DFT results

When the point defect As$_{S}$ (site 2 of 5) in S5 Se1 Ti3 in P3m1 (sublattice concentration 1/20) is calculated with PBE+D3(BJ), the mean density of states in a window of roughly ±0.4 eV centred on E$_F$ is 0.290 states/eV per atom. When the point defect C$_{N}$ (site 1 of 3) in ordered Hf$_{0.75}$Zr$_{0.25}$N in Pmmm (12.5% C doping) is calculated with optB88-vdW, the mean density of states in a window of roughly ±0.4 eV centred on E$_F$ is 0.292 states/eV per atom. When the neutral point defect B$_{i}$ in tungsten monoboride (WB) in C2/c (B-rich environment, 32 atoms per supercell) is calculated with DFT-PBE (remark: doubtful: it includes the strain energy of another functional's geometry), the formation energy is 5.09 eV. We ran DFT (LDA) on a sheet of NiSO in R3m (2 layers) and found that its cleaving energy is 0.10 J/m2.